intermetallic Ag₈Sn (I4/mmm, #139), (001)-oriented surface, slab thickness = 8.1 Å by DFT-r2SCAN → nearest-neighbor distance averaged over all atoms 2.875 Å, z_max − z_min of the slab's atomic positions 6.651 Å, minimum nearest-neighbour distance 2.864 Å
intermetallic Ru₂FeAl (R-3m, #166), Au substitutional on Ru, 1-in-16 replacement by DFT-HSE06 → N(E) within ~0.4 eV of E_F 0.348 states/eV per atom, net magnetic moment of the simulation cell (spin only) 0.093 μ_B, max. atomic spin moment m_s 3.578 μ_B
Mg15Sc (P-6m2), Zn substituting for Mg (site 3 of 5), 1 in 45 by DFT-r2SCAN → ΔE_sub -0.06 eV
potassium copper niobium selenide K₂CuNbSe₄ (Fddd, #70), (010)-oriented surface, slab thickness = 10.0 Å by DFT-HSE06 → valence band maximum below the vacuum level 5.23 eV
L12 MnNi₃ (Pm-3m, #221) by mBEEF → N(E) within ~0.4 eV of E_F 0.598 states/eV per atom, spin polarization around the Fermi energy -17.71 %, max. atomic spin moment m_s 3.622 μ_B [experiment: ordered moment 3.2 μB (for Mn, ordered alloy)]
intermetallic Ti₆IrBi (Pm-3, #200), Ni substitutional on Ir, 1-in-4 replacement by DFT-r2SCAN → N(E) within ~0.4 eV of E_F 1.021 states/eV per atom
HfSnS2 (R-3m), neutral Hf vacancy, 36-atom cell, from the pure elements by DFT-HSE06 (remark: doubtful: it includes the strain energy of another functional's geometry) → defect formation energy 3.21 eV
Ga₅AlN₃Sb₃ (Cm, #8), (010)-oriented surface, slab thickness = 5.6 Å by DFT-PBEsol → valence band maximum below the vacuum level 4.98 eV